{"compound": "aluminium nitride (AlN)", "system": "C_N-Ca_Al pair, charge -1, spin 1/2, about C3v symmetry, nucleus: N with 4 Al at 1.87 to 1.90 Å, 2.86 Å from the atom with the most spin, mean of 3 alike", "method": "r2SCAN on HSE06 geometries", "remark": "in a test radical the isotropic part was over 25% off the all-electron value", "¹⁴N isotropic hyperfine coupling constant [MHz]": 9.64, "dipolar hyperfine coupling T of ¹⁴N (A∥ = A_iso + 2T) [MHz]": 2.51}
{"compound": "gallium mononitride (GaN)", "system": "Fe_Ga-Li_i pair, charge +1, spin 5/2, about Cs symmetry, nucleus: N with 3 Ga at 1.94 to 1.95 Å and 1 Fe at 1.97 Å, 1.97 Å from the atom with the most spin", "method": "r2SCAN on HSE06 geometries", "remark": "in a test radical the isotropic part was over 25% off the all-electron value", "¹⁴N isotropic hyperfine coupling constant [MHz]": 6.45, "dipolar hyperfine coupling T of ¹⁴N (A∥ = A_iso + 2T) [MHz]": 1.00}